Simulation summary

Calculations on XeF2/H:4H-SiC(0001), with each top-layer Si bonded to a single H (adsorbed without dissociation, 1.02/nm²) with RPBE-D3//r²SCAN+rVV10 (remark: not checked against measurements; at best metastable, as a reacted form is lower in r2SCAN+rVV10) yield an adsorption energy (negative if bound) of -0.19 eV. With HSE06 on r²SCAN+rVV10 geometries, we obtain for barium-doped HfO2 in the polar Pca2_1 phase, Ba on 3.12% of cation sites with compensating V_O on 1.56% of O sites (epitaxially strained to the (111) plane of the polar phase at +3% biaxial strain, in its own lowest-energy orientation, single Hf31BaO63 SQS) (remark: not checked against measurements) a highest filled level relative to the polar Pca21 film's (aligned at the anions) of 0.00 eV and a lowest empty level relative to the polar Pca21 film's (aligned at the anions) of 0.00 eV. Calculations on tetrakis(dimethylamido)hafnium adsorbed on a full inhibitor layer of benzaldehyde (bound by benzaldehyde → C7H5O* + ½ H2; 2.5 per nm²), less one molecule per cell, on Ru(0001) (clean surface) (A = 1.57 nm² per cell) with optB88-vdW//r²SCAN+rVV10 (remark: not checked against measurements; the inhibitors move aside, over an unknown barrier) yield a molecular adsorption energy (negative if bound) of -1.01 eV. With r²SCAN+rVV10, we obtain for the reaction [C4H4N]* + MoO2Cl2 → Cl* + [C4H4N]MoO2Cl at a full inhibitor layer of pyrrole (bound by pyrrole + OH* → C4H4N* + H2O; 2.7 per nm²) on a-Al2O3 (7.2 OH/nm²) (A = 1.11 nm² per cell) (remark: not checked against measurements; one patch of a glass that a learned potential made; the slab has a lower form) a transition-state energy (relative to the separated reactants) of 0.19 eV, an activation barrier (from the adsorbed state) of 1.25 eV and a reaction energy (from the separated reactants to the separated products) of 0.30 eV. Calculations on an O atom (of a hydroxyl; neighbours In at 2.12 Å (which has 5 O), In at 2.23 Å (6 O), In at 2.25 Å (6 O); H at 0.984 Å; 0.98 Å from the defect) at interstitial H (charge -1; as a hydroxyl; nearest metals In at 2.6 Å, In at 2.6 Å, In at 2.6 Å, In at 2.8 Å and In at 3.1 Å) in amorphous In-Ga mixed oxide with a molar In-to-Ga ratio of 3:1 with r2SCAN (remark: not checked against measurements; a learned potential made the glass; it may ionize in a larger cell; metals trap two of the electrons, and in HSE06 such forms are almost never as stable as charge +1; includes a lasting rearrangement of the glass; without the cell's charged background, about 0.2 eV higher per unit of positive charge; with the core hole its sign may differ) yield an initial-state O 1s binding-energy shift (relative to its element's mean in the defect-free film) of 0.52 eV and an initial-state O 1s binding-energy shift (relative to the same atom without the defect) of 0.89 eV. Calculations on O interstitial in an amorphous Ga-Zn mixed oxide (Ga:Zn = 1:1 by moles of metal) (at a site where it rests at charge 0 as a peroxide ion, with O bonded to Ga at 1.94 Å, Zn at 2.05 Å, Zn at 2.06 Å, and O bonded to Zn at 1.95 Å, Zn at 2.33 Å, Zn at 2.41 Å) with r2SCAN (remark: a learned potential made the glass; not checked against measurements, and a related check on crystals missed; a single hole may be bound too weakly; one site in one model) yield a transition level below conduction band (0/-1) of 1.04 eV, a transition level below conduction band (-1/-2) of 1.08 eV, a transition level above valence band (0/-1) of 0.29 eV and a transition level above valence band (-1/-2) of 0.25 eV. With ωB97M-V//ωB97X-D3(BJ), we obtain for gaseous AsCl (name: arsenic monochloride) a As 4p share of the orbital emptied by vertical ionization of 83 %, a Cl 3p share of the orbital emptied by vertical ionization of 16 % and a root-mean-square radius of the orbital emptied by vertical ionization of 1.6 Å. With HSE06//r²SCAN+rVV10, we obtain for amorphous Si3N4 with 4.3 NH2 and 4.3 NH per nm² (remark: one small patch, and a learned potential made the glass; the surface is metastable, as it has a lower form; a thin slab's edges, which may be those of its other face) a valence band maximum relative to the vacuum level of -5.13 eV. With transition-state theory on optB88-vdW//r²SCAN+rVV10, we obtain for tricarbonyl(trimethylenemethane)ruthenium adsorbed on hydroxylated monoclinic ZrO2(-111), with 4.5 bridging OH per nm² (1.33 nm² cell) (remark: not checked against measurements) a Arrhenius activation energy of molecular desorption (250 °C) of 0.69 eV, a log10 of the rate constant of molecular desorption in s⁻¹ (150 °C) of 9.1, a log10 of the rate constant of molecular desorption in s⁻¹ (250 °C) of 10.7, a log10 of the rate constant of molecular desorption in s⁻¹ (350 °C) of 11.8 and a log10 of the rate constant of molecular desorption in s⁻¹ (450 °C) of 12.5. Calculations on Co substituting for Hf in monoclinic hafnium(IV) oxide (space group P21/c) (charge +2, spin 3/2, about C1 symmetry, nucleus: Hf with 7 O at 2.02 to 2.30 Å, 3.85 Å from the atom with the most spin) with HSE06 (remark: a lower, rearranged state exists; the ground state is unsure) yield a net spin on the atom (in its Voronoi cell) of -0.019 electrons, a net s spin on the atom (in its PAW sphere) of -0.001 electrons, a net p spin on the atom (in its PAW sphere) of -0.001 electrons and a net d spin on the atom (in its PAW sphere) of -0.018 electrons. With LDA, we obtain for polar orthorhombic (Pca21) Hf0.5Zr0.5O2 with Fe on 18.8% of the cation sites and compensating vacancies on 4.69% of the O sites (stress-free, one quasi-random Hf13Zr13Fe6O61 cell) (remark: not checked against measurements) a lattice constant a of 5.148 Å, a lattice constant b of 4.970 Å and a lattice constant c of 4.995 Å. Calculations on a Ga dangling bond (backed by two As and one O) near the interface of Al2O3 on Ga-terminated GaAs(001) (0.7 Å into the GaAs from interface 1, the upper cation-terminated (001) face of GaAs against Al2O3, Fermi level at the VBM of GaAs, against H2 molecules) with HISS (remark: one site in one model; not checked against measurements) yield a formation energy from the H-passivated site (charge +1) of -0.43 eV, a formation energy from the H-passivated site (charge 0) of 0.97 eV and a formation energy from the H-passivated site (charge -1) of 2.23 eV. Calculations on the reaction CNH2* → NH2* + C* on Si-terminated NiSi2(111) with optB88-vdW//rev-vdW-DF2 (remark: the same calculation in rev-vdW-DF2 missed its lab check) yield an activation barrier from the adsorbed reactant of 0.92 eV. With r2SCAN, we obtain for an O atom (bonded to 1 In, 1 Ga and 2 Zn; 3.64 Å from the defect) at interstitial H (charge +1; as a hydroxyl; nearest metals Ga at 2.3 Å, In at 2.5 Å, In at 2.8 Å, In at 3.1 Å and Zn at 3.2 Å) in amorphous phase of InGaZnO4 (3 K/ps quench) (remark: such values missed their lab check; a learned potential made the glass; the sign means little, as η is near 1) a quadrupole coupling C_Q of ¹⁷O of -2.93 MHz and a field-gradient asymmetry η of 0.97. With rev-vdW-DF2, we obtain for NiCp adsorbed on Al/Ni-terminated NiAl(110) precovered with 3.2 I per nm² (in-plane cell area 0.94 nm²) a shortest bond from adsorbate Ni to surface Ni of 2.41 Å, a shortest bond from adsorbate Ni to surface Al of 2.48 Å, a Ni-C bond length within the adsorbate of 2.11 Å and a C-C bond length within the adsorbate of 1.43 Å. Calculations on Cd at the Σ9 (221)[1-10] symmetric tilt grain boundary in fcc Al (one solute atom per 0.96 nm²) with PBEsol (remark: the same calculation in r2SCAN missed its lab check) yield a segregation energy from a substitutional site in bulk Al (negative if bound) (most stable site) of -0.23 eV. With RPBE, we obtain for the jump of one host Os atom into a neighboring Os vacancy in OsSi (osmium monosilicide) (space group Pm-3m) (jump distance 2.94 Å, fractional displacement (1, 0, 0)) (remark: not checked against measurements) an energy barrier of 4.14 eV. With r2SCAN, we obtain for an O atom (bonded to 3 Ga; to 1 In and 2 Ga without the defect; 2.38 Å from the defect) at an O vacancy holding two H (charge +2; as one H on metal and a hydroxyl; the missing O was bonded to 4 Ga; nearest metals Ga at 1.8 Å, Ga at 2.0 Å, Ga at 2.2 Å, Ga at 2.2 Å and Ga at 3.3 Å) in amorphous In-Ga mixed oxide with a molar In-to-Ga ratio of 1:2 (remark: such values missed their lab check; a learned potential made the glass) a quadrupole coupling C_Q of ¹⁷O of -3.49 MHz and a field-gradient asymmetry η of 0.77. Calculations on the etch step (*O)2SiF2 + HF(g) → (*O)SiF3 + *OH (HF breaking the Si-O back bond, with a neighbouring group of the surface as the proton's relay; once the site has reacted with 1 HF) on non-crystalline SiO2 with free OH at an areal density of 1.4 nm⁻² (attack on the 1.60 Å bond of the Si with pre-reaction bonds to F (1.58, 1.58 Å) and O (1.59, 1.60 Å), in a cell of 1.45 nm²) with r²SCAN+rVV10 (remark: one patch of a glass that a learned potential made; one site of one small amorphous model; the surface is metastable, as it has a lower form) yield a zero-point correction to the adsorption energy before reaction of 0.08 eV. With B2GP-PLYP-D3(BJ)//ωB97X-D3(BJ), we obtain for the gas-phase dissociative ionization e⁻ + TiCl3(NCO) → TiCl2(NCO)⁺ + Cl + 2 e⁻ (remark: not checked against measurements) a thermochemical threshold energy at 0 K of 12.54 eV. Calculations on a Co interstitial defect in zinc-blende Si0.5Ge0.5 (alloy with ordered site occupancy, spin-only moment 2 μ_B at charge state +1, 3 μ_B at charge state 0) with r2SCAN (remark: this method missed its lab check) yield a transition level above valence band (+1/0) of 0.68 eV and a transition level below conduction band (+1/0) of 0.10 eV. Calculations on the initial uptake of MoCl5 after the inhibitor butylphosphonic acid (100 Pa; a layer with a one-molecule gap in each cell wherever it stays) on clean Ru(0001) surface versus an a-SiO2 surface with 4.1 OH groups per nm² (precursor pressure at the surface 10 Pa) with transition-state theory on rev-vdW-DF2//r²SCAN+rVV10 (no better than guessing on published processes) (remark: this method missed its lab check on sticking probabilities; first steps on ideal surfaces, not a film's selectivity; one patch of a glass that a learned potential made; the limits are for a further step that takes 1 s or no time; the slab has a lower form; this approach missed its lab check on selectivity) yield a lower limit of log10 of the uptake rate on Ru(0001) over that on SiO2 (250 °C) of -1.2 and a upper limit of log10 of the uptake rate on Ru(0001) over that on SiO2 (250 °C) of 0.9. With ωB97M-V//ωB97X-D3(BJ), we obtain for gaseous RhI2 (name: rhodium diiodide) a Rh 4d share of the extra electron's orbital in the relaxed anion of 62 %, a Rh 5s share of the extra electron's orbital in the relaxed anion of 23 %, a I 5p share of the extra electron's orbital in the relaxed anion of 13 % and a root-mean-square radius of the extra electron's orbital in the relaxed anion of 1.6 Å. Calculations on the gas-phase dissociative ionization e⁻ + TeH(tBu) → TeH⁺ + tBu + 2 e⁻ with r²SCAN-D4//ωB97X-D3(BJ) (remark: not checked against measurements) yield a thermochemical threshold energy at 0 K of 10.80 eV. Calculations on SiCl3CH3 adsorbed on Si-terminated MnP-type RhSi(011) (axes b < a < c) with rev-vdW-DF2 yield a C-H bond length within the adsorbate of 1.10 Å, a C-Si bond length within the adsorbate of 1.84 Å and a longest Si-Cl bond length within the adsorbate of 2.07 Å. With r2SCAN, we obtain for hexagonal GaN (P63mc) in which Te substitutes for 1.39% of the N (dopant concentration 6.1×10²⁰ cm⁻³) (periodically repeated neutral dopants, lattice constants fixed at the undoped r2SCAN values, no SOC) (remark: the same calculation in HSE06 missed its lab check) a theoretical change in the band gap on doping (between the host-like band edges) of -0.053 eV. Calculations on Al(N(CH3)2)Cl* decomposition to AlCl* and N(CH3)2* on the Al termination of Al3Ti(110) with harmonic transition-state theory on optB88-vdW//rev-vdW-DF2 (remark: the same calculation in rev-vdW-DF2 missed its lab check on barriers) yield a log10 of the forward rate constant in s⁻¹ (200 °C) of 3.3, a log10 of the forward rate constant in s⁻¹ (300 °C) of 5.1, a log10 of the forward rate constant in s⁻¹ (400 °C) of 6.3 and a log10 of the backward rate constant in s⁻¹ (300 °C, per site at unit coverages) of 8.6. With r²SCAN + T-matrix and Boltzmann transport, we obtain for O substituting for Sb in AlSb (aluminium antimonide) (1×10²⁰ cm⁻³ defects in the -1 charge state, O displaced from the lattice site on relaxation, without phonon–carrier scattering) (remark: this method missed its lab check on dopants that give free carriers; the defect's scattering is probably a little low) a mean phonon-defect scattering rate (0.5 THz) of 1.6 ns⁻¹, a mean phonon-defect scattering rate (1 THz) of 77 ns⁻¹, a mean phonon-defect scattering rate (1.5 THz) of 65 ns⁻¹, a mean phonon-defect scattering rate (2 THz) of 71 ns⁻¹ and a mean phonon-defect scattering rate (3 THz) of 120 ns⁻¹. Calculations on the gas-phase reaction SiH3(NEt2) + HF → SiH2F(NEt2) + H2 with CCSD(T)//PBE0-D3(BJ) yield a reaction enthalpy at 298 K of -146.4 kJ/mol. With transition-state theory on rev-vdW-DF2//r²SCAN+rVV10, we obtain for the reaction C4H4N* + H2 → pyrrole + H* at a full inhibitor layer of pyrrole (bound by pyrrole → C4H4N* + ½ H2; 4.0 per nm²) on Cu(111) (clean surface) (10 Pa gas pressure, 1.48 nm² cell) (remark: r2SCAN+rVV10 missed its lab check on layers' densities and losses) a Arrhenius activation energy of the reaction from the adsorbed state (250 °C) of 0.82 eV, a log10 of the rate constant of the reaction from the adsorbed state in s⁻¹ (250 °C) of 1.8, a log10 of the reverse rate constant in s⁻¹ (250 °C) of 0.6, a Arrhenius activation energy of desorption of the gaseous product (250 °C) of 0.72 eV, a log10 of the rate constant of desorption of the gaseous product in s⁻¹ (250 °C) of 10.2 and a log10 of the reaction probability per collision (250 °C) of -10.4. With r²SCAN with HSE06 band edges, we obtain for Pb substituting for Al in CuAu-ordered Ga0.5Al0.5As (ordered phase of the alloy) (remark: a charge may not be stable; this method missed its lab check) a lowest stable charge of -1 e. With ωB97X-D3(BJ), we obtain for gaseous HfClBr3⁺ (doublet, cation of: tribromochlorohafnium) a zero-point energy of 0.098 eV, a lowest harmonic wavenumber of 43 cm-1 and a highest harmonic wavenumber of 442 cm-1.